formula; space group; case; theory; remark; result
β-trisilicon tetranitride; -; Si–Si complex (Si_{N}–Si_{N}), ground-state structure at each charge state q; DFT (r2SCAN); not checked against measurements; "relaxation volume at charge -2, Fermi level at the top of the valence band 22.8 Å3; V_rel (q = -2, E_F = CBM) 18.2 Å3; strain derivative of the defect formation energy, dE_f/dε, for biaxial tension in the (001) plane, q = -2, E_F at the VBM -504 meV/%; dE_f/dε for uniaxial stress ∥ [100] (ε > 0 in tension, q = -2, E_F = E_VBM, min. over orientations) -392 meV/%; strain coefficient of the formation energy (tension positive) for uniaxial loading along [100] with free lateral relaxation, most positive over orientations, charge -2, Fermi level at E_V 176 meV/%"
diamond (carbon); -; substitutional Pt dopant (Pt_{C}), ground-state structure at each charge state q; DFT (r2SCAN); the spin is unsure; "Ω_rel at q = 0 14.7 Å3; min. slope of formation energy vs. (001) biaxial tensile strain across orientational variants of the defect, charge 0 -884 meV/%; biaxial strain coefficient of the defect formation energy ((001) plane, tensile positive), highest value over all orientations, charge state 0 -666 meV/%; rate of change of the formation energy with uniaxial-stress tensile strain along [110], q = 0, lowest value over orientations -605 meV/%; strain sensitivity of the defect formation energy under [110] uniaxial tensile stress, signed maximum over orientations (q = 0) -268 meV/%"
wurtzite gallium(III) nitride; P6_3mc; Mn–Ge complex (Mn_{Ga}–Ge_{Ga}), ground-state structure at each charge state q; DD-r2SCAN; "the pair may not be bound; not checked against measurements"; "relaxation volume at charge +2, Fermi level at the top of the valence band -0.1 Å3; V_rel (q = +2, E_F = CBM) 11.9 Å3; strain derivative of the defect formation energy, dE_f/dε, for biaxial tension in the (001) plane, q = +2, E_F at the VBM -95 meV/%; dE_f/dε for uniaxial stress ∥ [100] (ε > 0 in tension, q = +2, E_F = E_VBM, min. over orientations) -70 meV/%; strain coefficient of the formation energy (tension positive) for uniaxial loading along [100] with free lateral relaxation, most positive over orientations, charge +2, Fermi level at E_V 3 meV/%"
c-indium sesquioxide; -; substitutional Ag impurity at the In site (Ag_{In}), ground-state structure at each charge state q; DFT (r2SCAN); not checked against measurements; "relaxation volume at charge -1, Fermi level at the top of the valence band 3.8 Å3; V_rel (q = -1, E_F = CBM) -1.6 Å3"
β-gallia; C2/m; H–Ca complex (H_{i}–Ca_{Ga}), ground-state structure at each charge state q; hybrid DFT (HSE06); not checked against measurements; "Ω_rel at q = 0 13.3 Å3; biaxial strain coefficient of the formation energy, (001) plane, tensile strain positive, charge state q = 0 -256 meV/%; dE_f/dε (uniaxial stress ∥ [100], tensile ε > 0, q = 0) -80 meV/%"
4H-carborundum; P6_3mc; Mg–C complex (Mg_{Si}–C_{Si}), ground-state structure at each charge state q; DD-r2SCAN; not checked against measurements; "relaxation volume at charge -2, Fermi level at the top of the valence band -1.8 Å3; V_rel (q = -2, E_F = CBM) -2.7 Å3; strain derivative of the defect formation energy, dE_f/dε, for biaxial tension in the (001) plane, q = -2, E_F at the VBM 85 meV/%; dE_f/dε for uniaxial stress ∥ [100] (ε > 0 in tension, q = -2, E_F = E_VBM, min. over orientations) 7 meV/%; strain coefficient of the formation energy (tension positive) for uniaxial loading along [100] with free lateral relaxation, most positive over orientations, charge -2, Fermi level at E_V 52 meV/%"
C-type yttrium(III) oxide; -; O–Al complex (O_{i}–Al_{Y}), ground-state structure at each charge state q; DD-r2SCAN; not checked against measurements; "relaxation volume at charge -2, Fermi level at the top of the valence band 6.2 Å3; V_rel (q = -2, E_F = CBM) -3.1 Å3; lowest (most negative or least positive) strain derivative of the formation energy among defect orientations, (001) biaxial tension, charge state -2, Fermi level at the valence band maximum -86 meV/%; upper bound over defect orientations of the formation energy change per unit tensile biaxial strain in the (001) plane, charge -2, Fermi level at VBM -42 meV/%; dE_f/dε for uniaxial stress ∥ [110] (ε > 0 in tension, q = -2, E_F = E_VBM, min. over orientations) -95 meV/%; strain coefficient of the formation energy (tension positive) for uniaxial loading along [110] with free lateral relaxation, most positive over orientations, charge -2, Fermi level at E_V 49 meV/%"
TiSi2; Cmcm; Ar migration by the interstitial mechanism, on the way Ar takes a site of Si and pushes that atom out, at the highest saddle for diffusion along [001], Ar next to 2 Ti and 8 Si, host Si displaced off the lattice sites; DFT (r2SCAN); rough, from a coarse k-mesh; relaxation volume 35.0 Å3